Calculated properties

Formula, Symmetry, Theory, Result
La3Rh2In3, C2/m, r²SCAN, minimum lanthanum–rhodium bond distance d_min 2.65 Å; minimum rhodium–indium bond distance d_min 2.72 Å; minimum lanthanum–indium bond distance d_min 3.34 Å; shortest In–In distance 3.38 Å
Sc6Ni2In, Immm, r²SCAN, resistivity–mean free path product along the worst axis 38.8 ×10⁻¹⁶ Ω m²
LaY4Al2, R-3m, r²SCAN, unscreened Drude ħω_p 2.19 eV; smallest principal Drude plasma energy ħω_p 1.89 eV; lowest volume plasmon energy E_p 12.14 eV; solar absorptivity of the opaque material 43 %; T_lum (film thickness 10 nm) 20 %; spectral width of the hyperbolic regime 0.00 eV
Tl3La2NpTe6, "C2/m, no. 12", r2SCAN+rVV10, per-atom electron population of the occupied Tl(6s) states 1.9; centre of gravity of the occupied Tl 6s states with respect to the top of the valence band -4.90 eV; per-atom electron population of the occupied Tl(6p) states 1.0; per-atom electron population of the occupied La(5d) states 1.8; per-atom electron population of the occupied La(4f) states 0.2; centre of gravity of the occupied La 4f states with respect to the top of the valence band -1.47 eV